formula & symmetry & system & functional & ionization energy [eV] \\
\hline
monoclinic AgCdGaTe$_3$ & Cm & (010) slab, 8.9 Å film & WC & 5.1 \\
rhombohedral KClF$_2$ & R$\bar{3}$m & (11$\bar{2}$0) slab, 10.8 Å film & r2SCAN & 6.7 \\
tetragonal ordered MgS$_{0.5}$Te$_{0.5}$ & I$\bar{4}$2d & (110) slab, 4.3 Å film & r2SCAN & 6.4 \\
tetragonal Al$_3$B$_2$As$_5$ & I$\bar{4}$m2 & (100) slab, 3.7 Å film & LDA & 5.2 \\
monoclinic Rb$_2$HOCl & P2$_1$/m & (010) slab, 8.8 Å film & LDA & 4.9 \\
In2PAs & Pmn21 & (010) surface, 17.0 Å film & MGGAC & 5.6 \\
hexagonal Al$_2$O$_3$ & P6$_3$/mmc & (10$\bar{1}$0) slab, 7.8 Å film & r2SCAN+D3(BJ) & 6.5 \\
orthorhombic ZnGeN$_2$ & Pna2$_1$ & (010) slab, 6.4 Å film & vdW-DF-cx & 5.9 \\
trigonal LiCrSe$_2$ & P$\bar{3}$m1 & (10$\bar{1}$0) slab, 9.5 Å film & HSE06 & 6.1 \\
TiVO4 & Pmma & (001) surface, 9.4 Å film & HISS & 7.2 \\
monoclinic ordered In$_{0.6}$Al$_{0.4}$P$_{0.6}$Sb$_{0.4}$ & Cm & (010) slab, 6.3 Å film & r2SCAN & 5.4 \\
orthorhombic ordered Cd$_{0.5}$Zn$_{0.5}$S & Pna2$_1$ & (100) slab, 10.2 Å film & r2SCAN & 6.2 \\
Hf$_2$SnS$_5$Se & - & Zr substitutional on Hf (Zr$_\text{Hf}$) (next to 6 S) in a sheet, 1 in 6 & PBEsol & 6.2 \\
monoclinic SnGe$_2$ & C2/m & (100) slab, 12.6 Å film, hydrogen-capped & PBEsol & 4.3 \\
orthorhombic MgCd$_2$SSe$_2$ & Immm & (001) slab, 11.7 Å film & BLYP & 5.1 \\
triclinic CaCO$_3$ & P$\bar{1}$ & (001) slab, 18.7 Å film & r2SCAN+rVV10 & 6.3 \\